Computed values

At the PBEsol ΔSCF on r2SCAN+rVV10 geometries level, a C atom (bonded to H, C and S, and to Al of the surface; one of 2 alike) of intact adsorbed thiophene on bare NiAl(110) surface (adsorbate coverage of 1.08 per nm²) (remark: its lab check passed, but had no case like this) shows a C 1s binding energy (referenced to the Fermi level, calibrated to one measured line) of 284.04 eV. At the r2SCAN+rVV10 level, a surface Ru atom (bonded to 6 Al and 4 Ru, and to N of the adsorbate; 0.2 Å above the adsorbate-free surface's top heavy atom) beside intact adsorbed MeNH2 on bare RuAl(110) surface (adsorbate coverage of 1.00 per nm²) shows a length of the shortest ruthenium–aluminum bond of 2.58 Å, a longest Ru-Al bond distance of 2.67 Å, a shortest Ru-Ru bond distance of 3.00 Å, a longest Ru–Ru bond length of 3.08 Å and a substrate–adsorbate bond distance d(Ru–N) of 2.22 Å. According to scalar-relativistic ωB97M-V, the isolated neutral Cl–Ir diatomic system (lowest-energy state found, with respect to the isolated atoms) (remark: not checked against measurements; lacks spin-orbit coupling, which matters here) has an interatomic potential energy U(r) at r = 1.6 Å of 3.728 eV, an interatomic potential energy U(r) at r = 1.8 Å of -1.392 eV and an interatomic potential energy U(r) at r = 2 Å of -3.147 eV. According to r²SCAN, an O atom (bonded to 1 In and 2 Ga; 2.97 Å from the defect) at an O vacancy holding two H (charge +2; as one H on metal and a hydroxyl; the missing O was bonded to 2 In, 1 Ga and 1 Zn; nearest metals Ga at 1.9 Å, Zn at 2.1 Å, In at 2.3 Å, In at 2.5 Å and Zn at 3.3 Å) in a-InGaZnO₄ model prepared by cooling at 3 K/ps (remark: not checked against measurements; a learned potential made the glass; without the cell's charged background, about 0.2 eV higher per unit of positive charge; with the core hole its sign may differ) has an O 1s XPS binding energy shift (initial-state approximation) referenced to the mean of all O sites in the defect-free film of 0.08 eV and an initial-state O 1s core-level shift (CLS) from the same atom's binding energy in the pristine structure of 0.24 eV. At the LAK on r2SCAN geometries level, O-site-doped ZnO (P63mc, [F]/([F]+[O]) = 2.78%, N_F = 1.2×10²¹ cm⁻³) (non-SOC calculation, ordered array of neutral impurities, host at its undoped r2SCAN lattice constants) (remark: not checked against measurements) shows an E_F relative to the CB edge of 1.168 eV. According to r²SCAN, an In atom (bonded to 4 O; to 5 O without the defect; 2.64 Å from the defect) at an O vacancy (charge +2; the missing O was bonded to 3 In; nearest metals In at 2.2 Å, In at 2.6 Å, In at 2.7 Å, In at 3.4 Å and In at 3.7 Å) in In₂O₃ in the amorphous phase (remark: not checked against measurements; a learned potential made the glass; includes a lasting rearrangement of the glass; without the cell's charged background, about 0.2 eV higher per unit of positive charge; with the core hole its sign may differ) has an In 1s XPS binding energy shift (initial-state approximation) referenced to the mean of all In sites in the defect-free film of 0.38 eV and an initial-state In 1s core-level shift (CLS) from the same atom's binding energy in the pristine structure of 0.31 eV. According to HSE06-D3(BJ)//r2SCAN+rVV10 with a ωB97M-V cluster correction, the reaction Cl(g) + H* → HCl(g) (abstraction by a radical) at a surface C atom at a step's edge on H-covered 4H-SiC(0001) with bilayer steps (2.62 nm² cell) (remark: not checked against measurements; other bonds change too) has an E_ads of the unreacted molecule (negative = bound) of -0.16 eV, a net reaction energy including product desorption, from separated reactants to separated products of 0.02 eV, an energy of the adsorbed products relative to the separated reactants, before desorption of -0.21 eV and an energy required to desorb the gaseous product of 0.22 eV. According to RPBE on rescaled r2SCAN geometries, a free-standing 1.1 nm thick (100) film of cobalt monosilicide (P2₁3, no. 198) (20-atomic-layer slab, both sides Co/Si-terminated and cleaved 0.87 Å above the next Co/Si plane, top side covered by an ordered O overlayer (5.2 atoms nm⁻²), at 300 K, current parallel to the more conductive in-plane <100> axis) (remark: not checked against measurements; another spin state competes; for the clean film: functionals differ widely on its moments) has a G_bal/G_bal,clean along the same crystal direction of 0.735. According to r2SCAN+rVV10, Mo(NtBu)2(NMe2)2 adsorbed on amorphous Al2O3 with 7.2 OH per nm² (not dissociated, surface concentration 0.45E14 cm-2) (remark: one small patch, and a learned potential made the glass; the surface is metastable, as it has a lower form; at best metastable, as a reacted form is lower in r2SCAN+rVV10; a bond of the surface opens) has a Bader net charge on the adsorbed molecule or its fragments of 0.06 e and a change in vacuum level on adsorption of -0.83 eV. At the r2SCAN+rVV10 level, an unsupported 3-cation-layer Hf₀.₅Zr₀.₅O₂ (101) slab cleaved from the tetragonal P42/nmc phase (planes indexed in a 3.6 × 3.6 × 5.2 Å lattice, alternating hafnium and zirconium planes, 2 F replacing oxygen at each of 4 site(s) per 45 Å² per face) (remark: not checked against measurements; the film left that phase as it relaxed, and what it became depends on the search; the phase may yet survive in DFT) shows an interlayer spacing between cation layers 1 and 2 (numbered from the surface with the higher vacuum level) of 3.095 Å and an interlayer spacing between cation layers 2 and 3 (numbered from the surface with the higher vacuum level) of 3.133 Å. At the r2SCAN+rVV10 level, initially bare amorphous HfO2, after replacing 2.5 O per nm² by 2 Br each (1.20 nm² cell) (remark: a rebuilt layer, which a real surface needn't reach; one patch of a glass that a learned potential made) shows a vacuum-level shift ΔE_vac from the unmodified surface, with the slab-interior potential as reference of 0.39 eV. At the PBEsol at r2SCAN's lattice level, the Va_N-Hᵢ associate in β-silicon nitride (charge -2, Cs symmetry, local vibrational mode: the only one, mainly a stretch of Si-H) shows a harm. freq. of 1775 1/cm. At the PBEsol on r2SCAN geometries level, As on B's site at the coherent twin boundary on (111) in boron nitride (F-43m, no. 216) (twinned by rotation, not reflection, net charge 0) (remark: not checked against measurements) shows a segregation energy at the site closest to the fault plane (negative = bound) of 0.020 eV and a ΔE_seg (most favorable site near the fault, negative = segregation favored) of -0.101 eV. At the transition-state theory on HSE06-D3(BJ)//r2SCAN+rVV10 (no better than guessing on published processes) level, the initial uptake of tricarbonyl(trimethylenemethane)ruthenium after the inhibitor trimethoxy(propyl)silane (100 Pa; a full layer wherever it stays) on Si(100)-(2×1), with one H on each dimer atom versus amorphous SiO2 with 4.1 OH per nm² (precursor at 10 Pa) (remark: r2SCAN+rVV10 missed its lab check on sticking probabilities; first steps on ideal surfaces, not a film's selectivity; one patch of a glass that a learned potential made; the reference surface relaxed to a lower form; the slab has a lower form; this approach missed its lab check on selectivity; uptake on H-terminated Si is rough) shows a log₁₀[r_uptake(H-terminated Si)/r_uptake(SiO₂)] at 150 °C of -9.4. According to transition-state theory on rev-vdW-DF2//r2SCAN+rVV10, tris(dimethylamino)silane adsorbed on a full inhibitor layer of butanethiol (bound by BuSH → C4H9* + S* + ½ H2; 2.7 per nm²), less one molecule per cell, on W(110) (clean surface) (1.48 nm² surface unit cell) (remark: not checked against measurements; with estimated vibrations) has an Arrhenius E_a for molecular desorption at 250 °C of 0.71 eV, a log10 of the first-order rate constant for molecular desorption in s⁻¹ at 150 °C of 9.8, a log10 of the first-order rate constant for molecular desorption in s⁻¹ at 250 °C of 11.5 and a log10 of the first-order rate constant for molecular desorption in s⁻¹ at 350 °C of 12.6. According to rev-vdW-DF2 on r2SCAN+rVV10 geometries, one Rh atom on free-standing monolayer 1H-MoS2 with one S vacancy in the upper face (remark: the same calculation in r2SCAN+rVV10 missed its lab check) has an E_ads at the most favorable site, referenced to the isolated atom, positive for binding of 4.97 eV, an E_TS − E_free atom for penetration through the sheet of -0.22 eV, a most favorable site energy, adatom on the perfect sheet as reference of -1.68 eV and an energy at the top of the pass-through path measured from the adatom state on the pristine monolayer of 3.06 eV.